{"formula": "zinc-blende SiGe", "sg": "F-43m, No. 216", "case": "P_Si-V_Si, an ordered alloy, charge 0, spin 1/2, about C1 symmetry, nucleus: Ge with 3 Si at 2.40 to 2.41 Å, with the most spin", "xc": "HSE", "remark": "the ground state is unsure", "atomic spin population (Voronoi partitioning) [electrons]": 0.413, "s contribution to the site's PAW-sphere spin magnetisation [electrons]": 0.054, "p contribution to the site's PAW-sphere spin magnetisation [electrons]": 0.187, "integrated d spin density inside the atomic PAW sphere [electrons]": -0.001}
{"formula": "interstitial O in amorphous In-Ga oxide (In:Ga = 1:5)", "case": "at a site where it rests at charge 0 as a peroxide ion, with O bonded to Ga at 1.88 Å, In at 2.13 Å, and O bonded to Ga at 1.86 Å", "xc": "HSE", "remark": "a learned potential made the glass; not checked against measurements, and a related check on crystals missed; one site in one model; includes a lasting rearrangement of the glass", "(2−/0) level relative to the valence band maximum [eV]": 1.82}
{"formula": "Hf(OiPr)4 adsorbed on amorphous HfO2 with 6.7 OH per nm²", "case": "intact molecule, surface coverage 0.42 nm^-2", "xc": "r2SCAN+rVV10", "remark": "one small patch, and a learned potential made the glass", "E_def,surf [eV]": 1.70, "E_def(adsorbate) [eV]": 1.54, "adsorbate-surface interaction energy E_int at the adsorbed geometry [eV]": -6.65, "non-local van der Waals contribution to the adsorption energy [eV]": -1.10}
{"formula": "non-crystalline Ga2O3", "case": "Ga atom (neighbours O at 1.85, 1.89, 1.95 and 2.02 Å; H at 1.64 Å; nearest metal Ga at 3.17 Å; 1.64 Å from the defect) at interstitial H (charge -1; as H on metal; nearest metals Ga at 1.6 Å, Ga at 1.7 Å, Ga at 2.5 Å, Ga at 2.6 Å and Ga at 3.2 Å)", "xc": "r²SCAN", "remark": "such values missed their lab check; a learned potential made the glass; usually not the lowest form at this charge", "⁷¹Ga NMR quadrupolar coupling parameter C_Q [MHz]": -21.1, "asymmetry ηQ of the quadrupole coupling tensor": 0.62}
{"formula": "electron-induced loss of a singly charged oxygen cation from gas-phase CrO(OH) leaving neutral Cr(OH) and 2 free electrons", "xc": "PBE0-D3(BJ)//ωB97X-D3(BJ)", "remark": "not checked against measurements", "0 K thermochemical limit for the reaction [eV]": 18.87}
{"formula": "a single Mo adatom on Mo(110) with Ir in a quarter of its top layer", "xc": "transition-state theory on RPBE with r2SCAN+rVV10's prefactor", "remark": "not checked against measurements; the added element's arrangement is assumed; the prefactor is assumed, and may be tenfold off", "site-exchange rate per path with a top-layer atom, 25 °C [s⁻¹]": 1e-16, "site-exchange rate per path with a top-layer atom, 100 °C [s⁻¹]": 5.4e-11, "site-exchange rate per path with a top-layer atom, 250 °C [s⁻¹]": 0.00018, "site-exchange rate per path with a top-layer atom, 400 °C [s⁻¹]": 0.76}
{"formula": "amorphous SiO2 with 4.1 OH per nm²", "case": "reaction O-H* + Hf(NMe2)4 → O-Hf(NMe2)3* + HNMe2 (Hf(NMe2)4 = tetrakis(dimethylamido)hafnium) at a full inhibitor layer of 1,2,4-triazole (bound by triazole + OH* → C2H2N3* + H2O; 3.4 per nm²), less one molecule per cell,, 1.45 nm² cell, gas at 10 Pa", "xc": "transition-state theory on r2SCAN+rVV10", "remark": "not checked against measurements; from a constrained structure, not a true saddle; one patch of a glass that a learned potential made; the slab has a lower form; with estimated vibrations", "log10 kr (reverse reaction, kr in s⁻¹) at 250 °C": 10.4, "log10 γ (γ = reaction probability per collision) at 250 °C": 0.0}
{"formula": "amorphous InGaZnO4 generated with a cooling rate of 270 K/ps", "case": "Zn atom (bonded to 5 O; to 4 O without the defect; 2.57 Å from the defect) at interstitial H (charge +1; as a hydroxyl; nearest metals Ga at 2.3 Å, Zn at 2.5 Å, Zn at 2.6 Å, Ga at 2.6 Å and Zn at 2.8 Å)", "xc": "r²SCAN", "remark": "such values missed their lab check; a learned potential made the glass; includes a lasting rearrangement of the glass", "nuclear quadrupole coupling constant C_Q of ⁶⁷Zn [MHz]": -30.6, "asymmetry ηQ of the quadrupole coupling tensor": 0.24}